formula, symmetry, case, theory, remark, result, experiment
potassium manganese palladium fluoride KMnPdF5, Amm2, -, r2SCAN+U, -, largest atomic magnetic moment 4.16 μ_B; saturation magnetic polarisation J_s 0.00 T; ferromagnetic stabilization energy relative to the lowest competing magnetic order -159 meV per magnetic atom, -
ThAuGa intermetallic, P63mc, -, r2SCAN with spin-orbit coupling, -, average band spin splitting at the Fermi energy calculated with r2SCAN 96 meV, -
Rb2HfIrO6, Fm-3m, -, r2SCAN meta-GGA, -, largest atomic magnetic moment 0.97 μ_B; saturation magnetic polarisation J_s 0.00 T; Fermi-level spin polarization magnitude 0.0 %; ferromagnetic stabilization energy relative to the lowest competing magnetic order -130.7 meV per magnetic atom, -
Al1 Cl5 N1 P1, P-1, -, r2SCAN+D4, -, calculated density 1.96 g/cm^3; energy relative to competing phases 47 meV/atom, "Al1 Cl5 N1 P1 (phase not stated): density 1.91 g/cm³ (single crystal, triclinic, X-ray density)"
scandium magnesium copper silicide ScMgCu4Si4, P4/mmm, non-spin-polarized, r2SCAN meta-GGA, -, atomic volume 14.7 A^3/atom, -
lanthanum cobalt osmium boride La3Co2Os6B6, Fmmm, -, r2SCAN meta-GGA, -, atomic volume 13.6 A^3/atom, -
NaNbCl6 (sodium hexachloroniobate(V)), C2, -, r2SCAN+rVV10, -, calculated density 2.55 g/cm^3; energy relative to competing phases 23 meV/atom; cohesive energy 3.68 eV atom⁻¹, -
sodium lithium vanadium oxide NaLi2VO4, Pmn21, -, r2SCAN meta-GGA, -, magnetic moment per atom 0.00 μ_B/atom, -
Rb2HgPdF6, I4/m, -, r2SCAN meta-GGA, -, largest atomic magnetic moment 1.33 μ_B; saturation magnetic polarisation J_s 0.00 T; ferromagnetic stabilization energy relative to the lowest competing magnetic order -51 meV per magnetic atom, -
BeAl2TiO6, P-1, -, r2SCAN meta-GGA, -, calculated density 3.89 g/cm^3; energy relative to competing phases 26 meV/atom; cohesive energy 6.51 eV atom⁻¹, -
gallium tungsten chloride GaWCl8, Cmcm, -, r2SCAN+U+rVV10, the magnetic order is undecided, magnetic moment per atom 0.10 μ_B/atom, -
LuW intermetallic, Fd-3m, -, r2SCAN meta-GGA, -, calculated density 15.13 g/cm^3; energy relative to competing phases 498 meV/atom; cohesive energy 5.65 eV atom⁻¹; DOS(E_F) 1.62 per eV per atom, -